Calculated properties

Q: What does r2SCAN+rVV10//rev-vdW-DF2 give for HCOOH* on tmm-precovered Ru(0001) (2.9 tmm/nm²) (1.02 nm² cell, tmm: trimethylenemethane) (remark: the same calculation in rev-vdW-DF2 missed its lab check on clean surfaces)?
A: The binding energy to the surface (negative if bound) is -0.87 eV and the adsorption energy difference from the bare surface (positive if weaker) is 0.15 eV.

Task: estimate the HSE06-D3//r2SCAN+rVV10 result for HNMe2 adsorbed on 4H-SiC(000-1), with one H on each top C atom (molecular adsorbate, areal density 1.02 nm⁻²) (remark: not checked against measurements).
Answer: ΔE_ads (negative means binding) -0.36 eV

Q: What does RPBE-D3//r2SCAN+rVV10 give for CH4 adsorbed on Ge(111), with one H on each top Ge atom (coverage 0.80 per nm², intact) (remark: not checked against measurements)?
A: The ΔE_ads (negative means binding) is -0.11 eV.

Task: estimate the rev-vdW-DF2//r2SCAN+rVV10 result for SiH(NMe2)3 adsorbed on GaN(0001), with OH on three in four of the top Ga atoms and H2O on the rest (molecular adsorbate, areal density 0.95 nm⁻²) (remark: not checked against measurements; the slab has an unscreened polarization field; the surface is metastable, as it has a lower form).
Answer: ΔE_ads (negative means binding) -0.57 eV

Q: What does optB88-vdW//rev-vdW-DF2 give for Al(C2H5)3(ads) on (Al,Co)-terminated CoAl(110) with preadsorbed Al (14.3 nm⁻²) (lateral cell area: 0.91 nm²) (remark: the same calculation in rev-vdW-DF2 missed its lab check on clean surfaces; an adsorbed state may be short-lived; it may split as it lands)?
A: The binding energy to the surface (negative if bound) is -1.75 eV and the adsorption energy difference from the bare surface (positive if weaker) is -0.07 eV.

Task: estimate the r2SCAN+rVV10//rev-vdW-DF2 result for Ni(CO)4 adsorbed on Ni/Si-terminated NiSi(111) precovered with 4.3 I per nm² (1.16 nm² cell) (remark: the same calculation in rev-vdW-DF2 missed its lab check on clean surfaces).
Answer: binding energy to the surface (negative if bound) -0.45 eV

Task: estimate the RPBE//rev-vdW-DF2 result for CH2CCH2 on CH3C-precovered Ir(111) (6.2 CH3C/nm²) (lateral cell area: 1.61 nm²) (remark: the same calculation in rev-vdW-DF2 missed its lab check on clean surfaces).
Answer: binding energy to the surface (negative if bound) -0.17 eV

Q: What does RPBE//rev-vdW-DF2 give for Ru(C6H6)(chd) adsorbed on Al-terminated RuAl(100) precovered with 22.3 Ru per nm² (1.61 nm² cell, chd: 1,3-cyclohexadiene) (remark: the same calculation in rev-vdW-DF2 missed its lab check on clean surfaces; the surface itself rearranges; an adsorbate's ring lies on the surface, and has nearly left its metal; it may split as it lands; the search may have missed a lower arrangement of the layer)?
A: The binding energy to the surface (negative if bound) is -3.87 eV.

Q: What does optB88-vdW//rev-vdW-DF2 give for Al(CH3CH(CH2)CH3)3 adsorbed on Al-terminated θ-CuAl2(001) precovered with 5.5 I per nm² (1.83 nm² cell) (remark: the same calculation in rev-vdW-DF2 missed its lab check on clean surfaces; it may split as it lands; the search may have missed a lower arrangement of the layer)?
A: The binding energy to the surface (negative if bound) is -1.13 eV.

Task: estimate the rev-vdW-DF2//r2SCAN+rVV10 result for TaF5 adsorbed on bare monoclinic ZrO2(-111) (coverage 0.75 per nm², intact) (remark: not checked against measurements; counts from the monomer, though the vapour can be largely dimers).
Answer: ΔE_ads (negative means binding) -2.95 eV

Task: estimate the RPBE-D3//r2SCAN+rVV10 result for SiH2(NEt2)2 adsorbed on fluorinated rutile TiO2(110), with 5.2 terminal F and 5.2 bridging F per nm² (molecular adsorbate, areal density 0.65 nm⁻²) (remark: not checked against measurements; its spin isn't that in which it was relaxed; the gap nearly closes, so it's sensitive to the cell and method; depends on the slab's thickness; the surface is metastable, as it has a lower form; at best metastable, as a reacted form is lower in r2SCAN+rVV10).
Answer: ΔE_ads (negative means binding) -1.37 eV

Task: estimate the optB88-vdW//rev-vdW-DF2 result for CH3C(CH3)NH adspecies on the Al termination of Ni2Al3(10-11) (remark: the same calculation in rev-vdW-DF2 missed its lab check).
Answer: binding energy to the surface (negative if bound) -2.37 eV and reaction energy to form it from the gases CH4, NH3 and H2 0.71 eV